crystal & symmetry & system & functional & remark & result \\
\hline
reaction IrO2F(g) + e⁻ → IrO2⁺(g) + F⁻(g) + e⁻ & - & - & B2GP-PLYP-D3(BJ)//ωB97X-D3(BJ) & not checked against measurements & Eth (thermochemical, 0 K) 10.98 eV \\
Ti2N (titanium nitride) & #136 & F trapped at a vacancy of Ti, F with 5 Ti and 2 N neighbors, including Ti vacancy formation, chemical potentials from gaseous F2 for F and the pure element for Ti & PBEsol on rescaled r2SCAN geometries & not checked against measurements & heat of solution without zero-point correction 0.20 eV; ZPE-corrected solution energy (ZPE from r2SCAN) 0.22 eV \\
monoclinic Ga2O3 & - & W_Ga defect, Ga site, CN = 6 (O), d_avg = 2.00 Å, M = 1 μB (q = +2), 2 μB (q = +1) & HISS & the carrier changes its orbital on the way; the host also self-traps holes; such barriers missed their lab check, and real ones can be far lower & Marcus hole-capture barrier, q = +1 1.22 eV \\
wurtzite GaN & #186 & (Cd_Ga–Vac_N) defect complex, overall spin moment 1 μB when the defect charge is +1, 0 μB when it is 0 & HSE06 & one charge is never the lowest (negative U) & configuration-coordinate difference ΔQ between the q = +1 and q = 0 equilibrium geometries 3.45 amu^½ Å; ΔR_max between charge states +1 and 0 0.21 angstrom \\
wurtzite AlN & - & (0001) film at +1% biaxial strain, uniform polarization reversal through the layered hexagonal structure & r2SCAN+rVV10 & - & cell volume per cation at the saddle point 18.46 Å^3; c/a (TS) 1.384; computed band-gap energy (at the transition state) 4.27 eV \\
amorphous indium gallium zinc oxide with an atomic ratio of In:Ga:Zn = 1:1:4 & - & O atom (bonded to 2 In and 2 Zn; 3.56 Å from the defect) at interstitial H (charge -1; as a hydroxyl; nearest metals Ga at 2.5 Å, Zn at 2.7 Å, In at 2.8 Å, Ga at 3.4 Å and Zn at 3.6 Å) & HSE06 on r2SCAN geometries & such values missed their lab check; a learned potential made the glass; metals trap two of the electrons, and in HSE06 such forms are almost never as stable as charge +1; includes a lasting rearrangement of the glass & ¹⁷O quadrupolar coupling constant C_Q 2.42 MHz \\
isolated Cu⁰–As⁰ atom pair & - & lowest-lying state found, central collision (b = 0), energy in the centre-of-mass frame & scalar-relativistic r2SCAN & not checked against measurements & distance of closest approach r0 at E = 1 eV 1.678 angstrom; distance of closest approach r0 at E = 3 eV 1.597 angstrom; distance of closest approach r0 at E = 10 eV 1.435 angstrom; distance of closest approach r0 at E = 30 eV 1.234 angstrom; distance of closest approach r0 at E = 100 eV 0.996 angstrom; distance of closest approach r0 at E = 300 eV 0.791 angstrom \\
isolated Ru adatom on Ta(110) with 25% Zn in the top layer & - & - & transition-state theory on PBEsol with r2SCAN+rVV10's prefactor & not checked against measurements; the added element's arrangement is assumed & hopping rate per path in the easiest direction at 25 °C 5.9e-08 s⁻¹; hopping rate per path in the easiest direction at 100 °C 0.00055 s⁻¹; hopping rate per path in the easiest direction at 250 °C 18 s⁻¹; hopping rate per path in the easiest direction at 400 °C 6000 s⁻¹ \\
Ru(0001), with a full layer of H in fcc hollows & - & O atom (in C2H2F3O2; bonded to H and C) of reacted CF3COOH (turned into C2H2F3O2 (with H from the slab, on Ru)), coverage 0.99 per nm² & PBEsol ΔSCF on r2SCAN+rVV10 geometries & its lab check passed, but had no case like this; other products may be lower & O 1s BE (vs. EF, one-point calibration to experiment) 533.05 eV \\
Mo-Zn compound MoZn7 & #225 & geometry optimized at the r²SCAN level & r2SCAN+SOC & - & mean Fermi velocity vF 6.54 ×10⁵ m/s \\
amorphous InGaZnO4 (cooled at 3 K/ps) & - & O atom (neighbours Ga at 1.88 Å (which has 4 O), Ga at 1.89 Å (4 O), In at 2.17 Å (5 O); H at 2.22 Å; 2.22 Å from the defect) at interstitial H (charge 0; as H on metal; nearest metals Zn at 1.8 Å, Ga at 2.1 Å, Ga at 2.4 Å, Ga at 2.6 Å and Ga at 3.3 Å) & HSE06 on r2SCAN geometries & a learned potential made the glass; the structure isn't a minimum in HSE06; this form is never the stable one in HSE06 & spin-up minus spin-down s-electron count in the atomic PAW sphere 0.005 electrons; spin-up minus spin-down p occupancy of the atom's PAW sphere 0.069 electrons \\
Si & Fd-3m & Te on Si's site at the coherent twin boundary on (111), charge 0 & r2SCAN (VASP) & - & Q_Bader(Te), site nearest the fault plane -0.5 e; distance from Te on the site closest to the fault plane to its nearest Si neighbor 2.646 angstrom; off-center displacement of Te at the site closest to the fault plane 0.03 angstrom; Bader charge on Te in the bulk-like region far from the fault -0.5 e; shortest Te–Si bond length far from the fault 2.651 angstrom; distance of the Te atom from its ideal site in the bulk-like region far from the fault 0.01 angstrom \\
P21/c ZrO2 with 6.25% of the cations replaced by Ge & - & in-plane lattice fixed to the polar phase's (001) plane at +2% biaxial strain, most stable orientation of this phase, one Zr30Ge2O64 special quasirandom structure & r2SCAN+rVV10 & - & average effective coordination number of Ge 5.3; average bond distance of Ge to its bonded neighbors 1.911 angstrom; average effective coordination number of Zr 6.5; average bond distance of Zr to its bonded neighbors 2.133 angstrom; average effective coordination number of O 3.2; average bond distance of O to its bonded neighbors 2.117 angstrom \\
AlCl3 adsorbed on hydroxylated bixbyite In2O3(111), with 3.4 bridging OH per nm² & - & coverage 0.56 per nm², intact & RPA@PBEsol//r2SCAN+rVV10 & not checked against measurements; counts from the monomer, though the vapour can be largely dimers; at best metastable, as a reacted form is lower in r2SCAN+rVV10 & energy of adsorption, negative when adsorption is favorable -2.93 eV \\
gas-phase reaction NbO(OH)3 → NbO(OH)2 + OH & - & - & ωB97M(2)//PBE0-D3(BJ) & not checked against measurements & BDE_298 498.7 kJ mol⁻¹ \\
monoclinic ZrO2 & - & W_Zr defect, overall spin moment 0 μB when the defect charge is +2, 1 μB when it is +1 & r²SCAN & the host also self-traps holes; such energies were too low in their lab check & vertical optical emission energy, defect to valence band, charge +1 before capture 1.57 eV; vertical excitation energy from the VBM to the defect level, initial charge state +2 3.19 eV \\
aniline adsorbed on bare monoclinic HfO2(-111) & - & molecular adsorbate, areal density 0.76 nm⁻² & rev-vdW-DF2//r2SCAN+rVV10 & - & energy of adsorption, negative when adsorption is favorable -1.52 eV \\
α-cristobalite SiO2(101) at a single-silanol coverage of 4.9 groups/nm² & - & etch step (*O)3SiCl + H2O(g) → (*O)3Si(OH) + HCl(g) (H2O replacing Cl), lateral cell size: 1.63 nm² & r2SCAN+rVV10 & so low a frequency is only rough & TS imaginary frequency (lower bound) 85 1/cm \\
5-atom Pd cluster on hydroxylated α-Al2O3(0001), with 15.3 bridging OH per nm² & - & lowest-energy isomer identified, without surface reaction & r2SCAN+rVV10 & this method missed its lab check & binding energy per atom relative to isolated adatoms (positive = bound) 1.14 eV; cohesive energy per atom of the adsorbed cluster, including its bonding to the surface, vs. free atoms (positive = bound) 2.52 eV; splitting energy into 3-atom + 2-atom adsorbed clusters 3.41 eV \\
the reaction Ti(CH3)Cl3(g) + Al(CH3)3(g) → TiAl(s) + 1/2 C2H6(g) + 3 CH3Cl(g) & - & - & ωB97M(2) with measured sublimation enthalpies and rev-vdW-DF2's formation energy of the solid & the same calculation in ωB97M-V missed its lab check & 298 K reaction enthalpy 2.89 eV \\
bare silicon (001) wafer surface, 2×1 reconstructed & - & reaction SiH3Cl(g) → SiH2Cl* + H* (dissociative adsorption) at the two atoms of one dimer (bare Ge and bare Ge), 2.36 nm² simulation cell & transition-state theory on rev-vdW-DF2//r2SCAN+rVV10 & r2SCAN+rVV10 missed its lab check on barriers & log10[k(800 °C)/s⁻¹], starting from the adsorbed state 8.9; log10[k(1000 °C)/s⁻¹], starting from the adsorbed state 9.3 \\
beta-Si3N4 & #176 & N_Si defect, charge -2, spin 1/2, about C1 symmetry, nucleus: Si with 4 N at 1.71 to 1.74 Å, 2.52 Å from the atom with the most spin & HSE06 & the isotropic part lacks core polarization & isotropic ²⁹Si hyperfine parameter A_iso -49.9 MHz; anisotropic ²⁹Si hyperfine constant b (A∥ = a + 2b) -3.42 MHz \\
reaction cyclo[C(CHCH3)CCHCHCH]* → cyclo[C(CHCH3)CCCHCH]* + H* on Si-terminated NiSi2(111) & - & - & optB88-vdW//rev-vdW-DF2 & the same calculation in rev-vdW-DF2 missed its lab check & activation energy (Ea) relative to the adsorbed reactant state 1.44 eV \\
β-Ga2O3(-201) capped with amorphous Al2O3 & - & Ga atom (bonded to 4 O at 1.77 to 2.08 Å; 5.0 Å from the defect's centre; 0.1 Å into the β-Ga2O3 from the interface) at an O vacancy with added H (charge +3; 4.6 Å into the β-Ga2O3 from the interface) in a stack & PBEsol ΔSCF on HSE06 geometries & atoms' shifts narrowly missed their lab check; one small model of the interface; the glass has partly ordered; includes a wider rearrangement of the stack; atoms move off their sites; the passivant doesn't stay bonded at the defect & defect-induced shift in the Ga 2p binding energy of the same atom 1.19 eV; initial-state Ga 2p binding energy shift relative to the same atom in the defect-free structure 1.25 eV; screening part of the defect-induced Ga 2p core-level shift (same atom, with vs. without the defect) -0.06 eV \\